Calculated properties

DFT-PBE run on B2 IrAl, neutral vacancy on the aluminum sublattice (VAl), supercell size: 32 atoms, chemical potential limit: Al-rich (remark: doubtful: it includes the strain energy of another functional's geometry) finished: E_f = 1.6 eV
DFT-PBE run on Sc2InAlN4 (scandium indium aluminum nitride) [Pmmm], neutral indium on the scandium site (InSc), vs. pure elements, 32 atoms/cell finished: E_f = 4.6 eV
optB88-vdW run on AuIn4 intermetallic [I4/mmm], neutral vacancy on the indium sublattice (VIn) (12-fold site), supercell size: 25 atoms, chemical potential limit: In-rich (remark: doubtful: it includes the strain energy of another functional's geometry) finished: E_f = 0.0 eV
DFT-PBEsol run on Pd3Bi2S2 (palladium bismuth sulfide) [R-3m], neutral bismuth on the palladium site (BiPd), vs. pure elements, 28 atoms/cell finished: E_f = 2.0 eV